We ran r2SCAN0 on rhombohedral Al1 Ga3 O12 Sc4 (space group R3, #146) (remark: doubtful: it includes the strain energy of another functional's geometry) and found that its alloy formation enthalpy from the R32 parent compounds ScGaO3 and ScAlO3 is 0.332 meV atom⁻¹.